DFT results

compound, symmetry, case, functional, result
Na2CoGeO4, Pmn21, (100) plane strained biaxially by -1%, PBEsol, longest distance from Ge to its first shell of neighbours 1.790 Å; strain normal to the (100) plane 0.699 %
KLiTe, P4/nmm, +1.5% biaxial strain in the (001) plane, r²SCAN+D3(BJ), mean electron effective mass 0.27 electron masses